Simulation summary

RPBE run on rock-salt ErSb (Fm-3m), (111)-plane biaxial strain: +2% (remark: doubtful: the cells may be in different spin or electronic states, so their differences needn't come from the stated change) finished: magnetization M = 1.51 Bohr magnetons per atom
CHGNet 0.3.0 (machine-learned potential) run on CaCoCO2 (P4/mmm) finished: G_Hill = 49.65 GPa, polycrystalline Young's modulus (Hill) = 133.7 GPa, C11 = 166.8 GPa, C12 = 87.59 GPa, C13 = 113.6 GPa, C33 = 514.6 GPa
PBE run on LaLuAl2O6 (I-42m), (001)-plane biaxial strain: +1% (remark: doubtful) finished: hole effective mass (harmonic mean over directions) = 1.216 m₀
PET-OMAD-S (machine-learned potential) run on GaAlO3 (Cm), -4.5% biaxial strain in (001), no Poisson relaxation finished: energy relative to the unstrained structure = 53.81 meV per atom, ⟨σ∥⟩ (tension positive) = -20.13 GPa
PBEsol run on wurtzite AlSb (P63mc), started as Cmc21 finished: total energy with respect to the NaCl-type structure = -148.6 meV per atom
MEAM (force field) run on L11 CoPt (R-3m), -1.5% uniaxial strain along [0001] finished: energy relative to the unstrained structure = 2.268 meV per atom, σ_uniaxial (tensile > 0) = -3.535 GPa
PBEsol run on CoCu2Al3 (P4/mmm) finished: unit-cell parameter a = 2.907 angstrom, unit-cell edge length c = 8.756 angstrom, crystal density = 5.990 g/cm3, nearest-neighbor distance averaged over all atoms = 2.505 angstrom
r2SCAN+D3(BJ) run on NaP2SbSe6 (C2) finished: theoretical direct band gap = 1.608 eV